| Compound | Theory | Remark | Valence offset (film less substrate) [eV] | Conduction offset (film less substrate) [eV] |
|---|---|---|---|---|
| orthorhombic SrZrO3 (010)/Ba2SnO4 (001) | r2SCAN+rVV10 with HSE06 band edges | - | -0.123 | 0.759 |
| BaS3 (101)/Sr2PdO3 (001) | r2SCAN+rVV10 with HSE06 band edges | - | -0.393 | 0.0290 |
| P42/nmc HfO2(001) on R-3c AlF3(01-12) | r2SCAN+rVV10 with HSE06 band edges | - | 2.97 | -1.47 |
| MgGeP2 (001)/Ge (110), lattice match 2 | r2SCAN+rVV10 with HSE06 band edges | - | -1.18 | 0.234 |
| R-3m NaErS2(10-11) on P63/mmc MoTe2(0001), fit 2 | r2SCAN+rVV10 with HSE06 band edges | 4f levels left out | -0.871 | 1.06 |
| P-3m1 SrMg2Sb2(10-11) on F-43m CdTe(100), fit 2 | r2SCAN+rVV10 with HSE06 band edges | - | 0.516 | 0.519 |
| AgCuS (100)/KYS2 (0001) | r2SCAN+rVV10 with HSE06 band edges | - | 0.153 | -1.97 |
| CuScO2 (10-10)/Bi2O2Se (101) | r2SCAN+rVV10 with HSE06 band edges | - | -0.669 | 2.03 |